DFT results

gas-phase reaction ZnMe(OH) → Zn(OH) + Me by a collision-limit estimate on PBE0-D3(BJ) (remark: not checked against measurements) => log10 of an upper bound on the high-pressure rate constant in s⁻¹ at 200 °C -16.5, log10 of an upper bound on the high-pressure rate constant in s⁻¹ at 300 °C -10.6, log10 of an upper bound on the high-pressure rate constant in s⁻¹ at 400 °C -6.4
Si3N4 (silicon nitride) (P6_3/m, #176), β-Si3N4 structure, uniaxial tensile stress along [10-11] by r²SCAN => d(Si–N) of the most stretched bond at tensile strain ε = 25% 2.112 Å, d(Si–N) of the most stretched bond at tensile strain ε = 26.2% 2.171 Å, d(Si–N) of the most stretched bond at tensile strain ε = 27.5% 2.278 Å
monoclinic hafnium oxide (P2_1/c, #14), Ir replacing Hf, total magnetic moment 1 μB for q = -4 and 0 μB for q = -5, metastable configuration at q = -5 by r²SCAN (remark: one charge is never the lowest (negative U); an unsure charge correction; this method missed its lab check) => (-4/-5) CTL above the VBM 4.43 eV, (-4/-5) CTL below the CBM 0.15 eV
Mg atom at the Cu/Ta2N coincidence interface with Cu(111) parallel to Ta-terminated trigonal Ta2N(0001), most compressed Cu site substituted (one solute per 0.72 nm²), 13:9 commensurate cells, misorientation 13.9°, Ta2N strains -1.2% and -1.2% by r²SCAN (remark: not checked against measurements; an idealized interface, with no sites tried inside the Ta2N) => solute binding energy relative to a substitutional site in bulk Cu, negative if bound 0.56 eV
bare Ge(100) p(2×2) surface with tilted dimers, N atom (bonded to 2 C and Si, and to Ge of the surface) of intact adsorbed SiMe3(NMe2), areal coverage of 0.78 per square nanometer by HSE06 ΔSCF on r²SCAN+rVV10 geometries (remark: its lab check passed, but had no case like this) => N 1s XPS binding energy referred to the vacuum level of the surface before adsorption and calibrated to a single measured peak 404.63 eV
O vacancy in the vicinity of the a-InGaZn4O7/a-Al2O3 interface, d_int = 6.4 Å (in a-InGaZn4O7, from interface #1) by TASK (remark: one site in one model; shallow levels aren't counted; a lower structure may be missing) => thermodynamically stable charge state with EF at the valence band maximum of amorphous InGaZn4O7 2 e, stable charge state at the CBM of amorphous InGaZn4O7 0.00 e
elementary step CO2* → CO* + O* at the Al/Co-terminated (110) surface of CoAl by rev-vdW-DF2 (remark: this method missed its lab check) => Ea from the adsorbed reactant 0.24 eV, ETS relative to the gas-phase reactant -0.66 eV
a-InGaZnO4 with 6.9 OH/nm², etch step *In + *OH + HF(g) + NH3(g) → *In-F + H2O(g) + NH3(g) (HF turning OH into H2O, with NH3 as the proton's relay, with its F going to In), 1.16 nm² supercell by ωB97M-V//r²SCAN+rVV10 (remark: not checked against measurements; a barrierless path may exist; a higher saddle may lie on the way; one patch of a glass that a learned potential made; the saddle covers only a later part of the step; the saddle covers only part of the step; the surface is metastable, as it has a lower form) => reverse activation barrier relative to the adsorbed products 0.22 eV
Ag (silver) (Fm-3m, #225), jump of one solute Sn atom into a neighboring Ag vacancy, jump distance 2.9 Å, fractional displacement (0, 0.5, 0.5) by r²SCAN + a wind-force scattering model (remark: this method missed its lab check) => electron-wind parameter K = ρZ_wind for I ∥ jump vector, counted negative when the wind drives the atom along the electron flow -429 μΩ·cm
gaseous IrO2, name: iridium dioxide by ωB97X-D3(BJ) => zero-point vibrational energy 0.137 eV
CH2CHCH on O-precovered Mo(110) (9.1 O/nm²), supercell area of 1.75 nm² by r²SCAN+rVV10//rev-vdW-DF2 (remark: the same calculation in rev-vdW-DF2 missed its lab check on clean surfaces; the clean surface's cell may differ in width) => ΔE_ads relative to the clean surface (positive = weaker adsorption) 1.11 eV
hydroxylated α-Al2O3(0001) surface with 15.3 bridging OH groups per nm², surface O atom (bonded to 2 Al, and to Hf of the adsorbate; 0.1 Å below the adsorbate-free surface's top heavy atom; one of 2 alike) beside the adsorbed product of the step O-H* + O-HfCl3* → (O)2HfCl2* + HCl (earlier: HfCl4 binds at O-H and loses Cl as HCl), areal coverage of 0.73 per square nanometer by r²SCAN on r²SCAN+rVV10 geometries (remark: the product may have lower forms) => O Bader charge (ground state) -1.44 e, Bader charge of O with the core hole (hole charge included) -0.85 e, spread of the O 1s initial-state shifts across like atoms (highest minus lowest) 0.07 eV
gaseous SrBr, name: strontium monobromide by ωB97M-V without VV10//ωB97X-D3(BJ) (remark: not checked against measurements) => static isotropic electronic polarizability α_iso 25.1 Å³
F⁻ attack on a SiH2F-GeH3 cluster representing SiGe with Si–Ge bond rupture in aqueous medium, associative attack at 1 molar etchant, with 3 more water molecules included explicitly by LC-ωPBE-D3(BJ)/SMD//B3LYP-D4 (remark: this method missed its lab check) => ΔG of the reactant complex vs. separated reactants (25 °C) 41.0 kJ mol⁻¹, Gibbs free energy of the first intermediate (adduct) relative to the separated reactants at 25 °C 5.1 kJ mol⁻¹, G(INT2, adduct) − G(separated reactants) at 25 °C 56.6 kJ mol⁻¹, Gibbs free energy of TS3 (Si-Ge bond cleavage) relative to the separated reactants at 25 °C 72.0 kJ mol⁻¹, relative free energy ΔG of the bond-cleaved intermediate Int3 bearing a new group on the centre at 25 °C (separated reactants taken as zero) 47.3 kJ mol⁻¹, G(TS4) − G(separated reactants) for H transfer at 25 °C 46.9 kJ mol⁻¹
hydroxylated α-cristobalite SiO2(101) (single silanols, 4.9 OH/nm²), O atom (in C4H10AlO4; bonded to O and C; accepting an H bond from O) of the adsorbed product of the step O-AlMe(OiPr)* + O3 → O-Al(OiPr)(CH2-OOOH)* (earlier: AlMe2(OiPr) monomer binds at O-H and loses Me as CH4), areal coverage of 0.61 per square nanometer by r²SCAN+rVV10 (remark: the product may have lower forms) => bonded O–O distance 1.39 Å, d_O-C 1.48 Å, length of the hydrogen bond accepted from oxygen, measured between H and the acceptor 1.94 Å, height above the topmost non-hydrogen atom of the adsorbate-free surface 1.9 Å
rutile germanium dioxide, Sn replacing Ge, neutral defects at 1e20 cm⁻³ by HSE06 (partly with r²SCAN force constants) + T-matrix and Boltzmann transport (remark: the same calculation in r2SCAN missed its lab check) => average phonon-defect scattering rate at 1.5 THz 0.17 ns⁻¹, average phonon-defect scattering rate at 2 THz 0.57 ns⁻¹, average phonon-defect scattering rate at 3 THz 5.6 ns⁻¹, average phonon-defect scattering rate at 4 THz 71 ns⁻¹, average phonon-defect scattering rate at 6 THz 40 ns⁻¹, average phonon-defect scattering rate at 8 THz 37 ns⁻¹
gaseous NbH3Cp2 by PBE0-D3(BJ) => μD 2.32 D, HOMO energy level -6.51 eV, theoretical frontier orbital energy gap 6.23 eV, zero-point energy (ZPE) 506.1 kJ mol⁻¹, standard molar entropy at 298 K 394 J/(mol K)
antimonselite (antimony selenide), Si replacing Sb, 4c site, 5-fold coordinated by selenium, average site–Se distance 2.84 Å by HSE06 => r_min(Si–Se), charge state q = +1 2.24 Å, magnitude of the Si displacement from its lattice site for defect charge +1 1.01 Å, r_min(Si–Se), charge state q = -1 2.41 Å, magnitude of the Si displacement from its lattice site for defect charge -1 0.10 Å
zinc-blende AlAs (F-43m), Fe on Al's site by HSE06 (remark: this method missed its lab check on levels) => zero-phonon transition energy for electron capture by the q = 0 defect 1.25 eV, relaxation energy for electron capture in charge state 0 0.13 eV, average phonon energy ⟨ħω⟩ for electron trapping at a defect of charge 0 44 meV, lower limit on the Huang–Rhys factor for electron capture by a center of charge 0 2.9, classical energy barrier to non-radiative electron capture by the defect in charge state 0 2.47 eV, emission peak energy for radiative electron capture in charge state 0 1.12 eV
the gas-phase reaction [ZnMeF]2 → 2 ZnMeF by PBE0-D3(BJ) (remark: not checked against measurements) => ΔH_298K of dissociation 106.4 kJ mol⁻¹, entropy of reaction at 298 K and 1 bar 120 J/(mol K)
In-substituted Si (Fd-3m, dopant site fraction 3.12%, dopant density 1.5×10²¹ cm⁻³), periodic dopants in the neutral charge state, lattice vectors of the r2SCAN-relaxed undoped host, spin-orbit effects omitted by TASK on r²SCAN geometries (remark: the same calculation in HSE06 missed its lab check) => theoretical dopant-induced band-gap change ΔEg between host-derived band edges -0.215 eV
Si (001) (2×1 phase, H-capped elsewhere), band of the umbrella of SiH3 bonded to Ge (one mode per cell) at the reacting site after the step SiH3CH3(g) → SiH3* + CH3* (at the two atoms of one dimer (bare Ge and bare Ge)), 2.4 nm² surface cell by rev-vdW-DF2 (remark: the product may have lower forms) => harm. freq. 825 1/cm
single Al atom on S-deficient freestanding monolayer 1T-PtS2, with a closest pair of S atoms removed from the top and bottom surfaces by rev-vdW-DF2 on r²SCAN+rVV10 geometries (remark: the same calculation in r2SCAN+rVV10 missed its lab check; the empty opening is metastable) => ETS (through-sheet penetration, free atom = 0) -3.47 eV, ΔETS for passing through the sheet (ref. adatom on pristine sheet) -1.74 eV
bond scission in Si3H8* giving SiH3SiH2* and SiH3* on C49-TiSi2(021) terminated by Si atoms (lattice constants a < c < b) by rev-vdW-DF2 (remark: this method missed its lab check; an adsorbate has partly split; further bonds break past the saddle) => Ea from the adsorbed reactant 0.16 eV